| Formula | Case | Theory | Wiberg index of the scissile Ge–N bond to the leaving group | IAO charge on the central Ge atom [e] | IAO partial charge of the leaving nitrogen atom [e] |
|---|---|---|---|---|---|
| the third transition state in the aqueous cleavage of the Ge-N bond of GeF3-NH2 (a cluster model of the oxidised surface of a nitride of Ge) by HF2⁻ | 3 further explicit waters, etchant at 1 mol/L, associative path; at this point: 3 H transfers | ωB97M-V/SMD//B3LYP-D4 | 0.71 | 1.82 | -0.88 |